## 4H-silicon carbide, substitutional Sn on the C site, 4H, C(h) site, q = +2
r2SCAN meta-GGA results
remark: rough, as its electronic state depends on the k-points
distance between Sn and its nearest Si neighbour: 2.30 Å
radial force constant of the shortest Sn–Si pair: 17.6 eV/Å²
separation of tin from its 2nd nearest neighbouring silicon atom: 2.31 Å
Sn–Si stretching force constant for the 2nd nearest Si atom: 15.5 eV/Å²
3rd shortest Sn–Si interatomic distance: 2.33 Å
k_stretch(Sn–Si) for the 3rd nearest Si: 12.9 eV/Å²

## diamond cubic Si (Fd-3m), Sn on Si's site, neutral
HSE06 hybrid DFT results
shortest Sn–Si distance around Sn (×4): 2.52 Å
Sn–Si stretching force constant for the 4 nearest Si neighbors: 8.4 eV/Å²